LDA on r2SCAN+rVV10 geometries gives a vacuum-separated HfO2 (110) slab containing 12 cation layers and constructed from the monoclinic structure (space group P21/c) (bare) (remark: not checked against measurements) a surface energy (mean of both faces) of 1.72 J/m², an energy relative to the bulk monoclinic (P21/c) phase of 339.4 meV per cation and a magnitude of the difference between its faces' vacuum levels of 0.00 eV.
one-shot HSE06 on r2SCAN+rVV10 orbitals and geometries predicts that a free-standing (111) film of 2 cation layers cut from polar orthorhombic (Pca21) ZrO2 (polar axis c, with 1 × (OH⁻ added on the positive face and H⁺ added on the negative face) per 46 Å² cell) (remark: not checked against measurements) has a surface energy (mean of both faces, relative to the crystal and free H2O at 0 K) of 0.91 J/m², an energy relative to the bulk monoclinic (P21/c) phase and free H2O at 0 K of 712.3 meV per cation, an energy of the crystal that it was cut from relative to the bulk monoclinic (P21/c) phase of 62.4 meV per cation and an energy change from the bare film (per pair of charges put on the faces, taking up H2O, negative if favorable) of -1.266 eV.
HSE06 on r2SCAN+rVV10 geometries predicts that a vacuum-separated Hf0.5Zr0.5O2 (110) slab containing 5 cation layers and constructed from the monoclinic structure (space group P21/c) (Hf and Zr in alternate planes, bare) (remark: not checked against measurements) has a surface energy (mean of both faces) of 1.65 J/m², an energy relative to the bulk monoclinic (P21/c) phase of 784.9 meV per cation, an energy of the crystal that it was cut from relative to the bulk monoclinic (P21/c) phase of 0.1 meV per cation and a magnitude of the difference between its faces' vacuum levels of 0.09 eV.
PBEsol on r2SCAN+rVV10 geometries gives a self-supporting (001)-cut sheet of tetragonal anatase (I41/amd) TiO2 made up of 2 layers of cations (bare) (remark: not checked against measurements) a surface energy (mean of both faces) of 1.07 J/m² and a magnitude of the difference between its faces' vacuum levels of 0.00 eV.
one-shot HSE06 on r2SCAN+rVV10 orbitals and geometries predicts that free-standing wz-AlN(0001) (bulk space group P6_3mc, thickness of 10 cation layers) (2×2 cell, with 3 × (F⁻ added on the positive face and H⁺ added on the negative face) per 33 Å² cell) (remark: not checked against measurements) has a surface energy (mean of both faces, relative to the crystal and free HF at 0 K) of -0.01 J/m² and an energy relative to the bulk wurtzite (P63mc) phase and free HF at 0 K of -1.5 meV per cation.
HSE06 on r2SCAN+rVV10 geometries gives a free-standing fluorite (Fm-3m) CeO2(110) slab with 8 cation layers (bare) (remark: not checked against measurements) a surface energy (mean of both faces) of 1.17 J/m², an energy relative to the bulk cubic (fluorite, Fm-3m) phase of 379.8 meV per cation and a magnitude of the difference between its faces' vacuum levels of 0.00 eV.
RPBE//rev-vdW-DF2 gives the (100) surface of NiSi (space group Pnma) (outer planes as cut: Si/Ni/Ni/Si at depths of 0.0/0.9/1.0/1.9 Å, axes: 5.2 × 3.4 × 5.6 Å) (remark: not checked against measurements) a surface energy of 1.89 J/m².
rev-vdW-DF2 predicts that the (0001) facet of TaSi2 (space group P6422) (remark: not checked against measurements) has a surface energy of 2.56 J/m².